{"compound": "amorphous mixed oxide of indium, gallium and zinc in the atomic proportions 3:1:2", "system": "In atom (neighbours O at 2.08, 2.08, 2.09, 2.21 and 2.25 Å; nearest metal In at 3.18 Å; 4.88 Å from the defect) at an O vacancy with one H 2.2 Å away (charge 0; as H on metal; the missing O was bonded to 2 In and 1 Ga; the metals nearest to the vacant site are Ga at 1.7 Å, In at 2.0 Å, In at 2.4 Å, Ga at 3.4 Å and Zn at 3.5 Å)", "method": "r²SCAN", "remark": "not checked against measurements; a learned potential made the glass; this method's Ga and In couplings were 30 to 70% too small in two measured radicals; the isotropic part lacks core polarization; this form is never the stable one in HSE06", "isotropic hyperfine parameter a for In-115 [MHz]": 138, "principal value of A(¹¹⁵In) with the smallest magnitude [MHz]": 133, "A_mid(¹¹⁵In) (hyperfine principal value of intermediate magnitude) [MHz]": 134, "largest-magnitude eigenvalue of the In-115 hyperfine matrix [MHz]": 147}
{"compound": "amorphous In-Ga oxide (In:Ga = 3:1)", "system": "In atom (neighbours O at 2.11, 2.14, 2.16 and 2.21 Å; nearest metal In at 2.90 Å; 2.14 Å from the defect) with the most spin in its sphere at an O vacancy with one H 3.4 Å away (charge 0; as H on metal; the missing O was bonded to 2 In and 1 Ga; the metals nearest to the vacant site are In at 2.0 Å, In at 2.1 Å, In at 3.4 Å, In at 3.5 Å and In at 3.7 Å)", "method": "r²SCAN", "remark": "not checked against measurements; a learned potential made the glass; this method's Ga and In couplings were 30 to 70% too small in two measured radicals; the isotropic part lacks core polarization; this form is never the stable one in HSE06", "isotropic hyperfine parameter a for In-115 [MHz]": 2528, "principal value of A(¹¹⁵In) with the smallest magnitude [MHz]": 2459, "A_mid(¹¹⁵In) (hyperfine principal value of intermediate magnitude) [MHz]": 2463, "largest-magnitude eigenvalue of the In-115 hyperfine matrix [MHz]": 2663}
{"compound": "a-InGaZnO4", "system": "In atom (neighbours O at 2.09, 2.10, 2.12, 2.13 and 2.22 Å; nearest metal Zn at 2.91 Å; 5.07 Å from the defect) at an O vacancy holding one H (charge 0; as H on metal; the missing O was bonded to 1 Ga and 2 Zn; nearest metals Ga at 1.9 Å, Zn at 1.9 Å, Zn at 2.2 Å, Zn at 3.4 Å and Ga at 3.8 Å)", "method": "HSE06 on r2SCAN geometries", "remark": "not checked against measurements; a learned potential made the glass; it may ionize in a larger cell; this method's Ga and In couplings were 30 to 70% too small in two measured radicals; the isotropic part lacks core polarization; this form is never the stable one in HSE06", "isotropic hyperfine parameter a for In-115 [MHz]": 203, "principal value of A(¹¹⁵In) with the smallest magnitude [MHz]": 199, "A_mid(¹¹⁵In) (hyperfine principal value of intermediate magnitude) [MHz]": 199, "largest-magnitude eigenvalue of the In-115 hyperfine matrix [MHz]": 210}
{"compound": "amorphous mixed oxide of indium, gallium and zinc in the atomic proportions 4:1:1", "system": "In atom (neighbours O at 2.12, 2.13, 2.14, 2.14 and 2.15 Å; H at 2.07 Å; nearest metal Zn at 2.92 Å; 2.07 Å from the defect) at an O vacancy holding one H (charge 0; as H on metal; the missing O was bonded to 3 In; nearest metals Ga at 2.0 Å, In at 2.3 Å, In at 2.3 Å, In at 2.6 Å and In at 3.7 Å)", "method": "HSE06 on r2SCAN geometries", "remark": "not checked against measurements; a learned potential made the glass; the structure isn't a minimum in HSE06; it may ionize in a larger cell; this method's Ga and In couplings were 30 to 70% too small in two measured radicals; the isotropic part lacks core polarization; this form is never the stable one in HSE06", "isotropic hyperfine parameter a for In-115 [MHz]": 135, "principal value of A(¹¹⁵In) with the smallest magnitude [MHz]": 120, "A_mid(¹¹⁵In) (hyperfine principal value of intermediate magnitude) [MHz]": 122, "largest-magnitude eigenvalue of the In-115 hyperfine matrix [MHz]": 165}
{"compound": "amorphous indium-gallium oxide (1:5 In:Ga)", "system": "In atom (neighbours O at 2.09, 2.14, 2.20, 2.26, 2.31 and 2.33 Å; H at 2.17 Å; nearest metal Ga at 2.92 Å; 2.17 Å from the defect) at an O vacancy with one H 3.3 Å away (charge 0; as H on metal; the missing O was bonded to 3 Ga; the metals nearest to the vacant site are Ga at 1.4 Å, Ga at 1.8 Å, Ga at 2.2 Å, Ga at 3.2 Å and Ga at 3.6 Å)", "method": "HSE06 on r2SCAN geometries", "remark": "not checked against measurements; a learned potential made the glass; this method's Ga and In couplings were 30 to 70% too small in two measured radicals; the isotropic part lacks core polarization; this form is never the stable one in HSE06", "isotropic hyperfine parameter a for In-115 [MHz]": 74.5, "principal value of A(¹¹⁵In) with the smallest magnitude [MHz]": 71.7, "A_mid(¹¹⁵In) (hyperfine principal value of intermediate magnitude) [MHz]": 72.0, "largest-magnitude eigenvalue of the In-115 hyperfine matrix [MHz]": 79.7}
{"compound": "amorphous indium-zinc oxide (5:1 In:Zn)", "system": "In atom (neighbours O at 2.13, 2.16, 2.21, 2.22, 2.25 and 2.29 Å; nearest metal Zn at 3.09 Å; 4.9 Å from the defect) at an O vacancy with one H 2.3 Å away (charge 0; as H on metal; the missing O was bonded to 3 In; the metals nearest to the vacant site are In at 1.9 Å, In at 2.1 Å, In at 2.2 Å, In at 2.9 Å and In at 3.3 Å)", "method": "r²SCAN", "remark": "not checked against measurements; a learned potential made the glass; it may ionize in a larger cell; this method's Ga and In couplings were 30 to 70% too small in two measured radicals; the isotropic part lacks core polarization; this form is never the stable one in HSE06", "isotropic hyperfine parameter a for In-115 [MHz]": 94.7, "principal value of A(¹¹⁵In) with the smallest magnitude [MHz]": 92.2, "A_mid(¹¹⁵In) (hyperfine principal value of intermediate magnitude) [MHz]": 92.5, "largest-magnitude eigenvalue of the In-115 hyperfine matrix [MHz]": 99.5}
{"compound": "amorphous mixed oxide of indium, gallium and zinc in the atomic proportions 2:3:1", "system": "In atom (neighbours O at 2.03, 2.07, 2.09, 2.16 and 2.49 Å; nearest metal Zn at 3.09 Å; 4.51 Å from the defect) at an O vacancy holding one H (charge 0; as H on metal; the missing O was bonded to 2 In and 2 Ga; nearest metals Ga at 2.0 Å, In at 2.1 Å, Ga at 2.2 Å, In at 2.2 Å and Zn at 3.4 Å)", "method": "r²SCAN", "remark": "not checked against measurements; a learned potential made the glass; it may ionize in a larger cell; this method's Ga and In couplings were 30 to 70% too small in two measured radicals; the isotropic part lacks core polarization; this form is never the stable one in HSE06", "isotropic hyperfine parameter a for In-115 [MHz]": 299, "principal value of A(¹¹⁵In) with the smallest magnitude [MHz]": 295, "A_mid(¹¹⁵In) (hyperfine principal value of intermediate magnitude) [MHz]": 296, "largest-magnitude eigenvalue of the In-115 hyperfine matrix [MHz]": 307}
{"compound": "amorphous In-Ga-Zn oxide (In:Ga:Zn = 4:2:3)", "system": "In atom (neighbours O at 2.02, 2.06, 2.14, 2.15 and 2.25 Å; nearest metal In at 3.26 Å; 4.81 Å from the defect) at an O vacancy with one H 3.5 Å away (charge 0; as H on metal; the missing O was bonded to 1 In, 1 Ga and 2 Zn; the metals nearest to the vacant site are In at 1.7 Å, In at 2.2 Å, In at 2.3 Å, Zn at 2.9 Å and Ga at 3.4 Å)", "method": "HSE06 on r2SCAN geometries", "remark": "not checked against measurements; a learned potential made the glass; this method's Ga and In couplings were 30 to 70% too small in two measured radicals; the isotropic part lacks core polarization; this form is never the stable one in HSE06", "isotropic hyperfine parameter a for In-115 [MHz]": 72.5, "principal value of A(¹¹⁵In) with the smallest magnitude [MHz]": 70.2, "A_mid(¹¹⁵In) (hyperfine principal value of intermediate magnitude) [MHz]": 70.5, "largest-magnitude eigenvalue of the In-115 hyperfine matrix [MHz]": 76.7}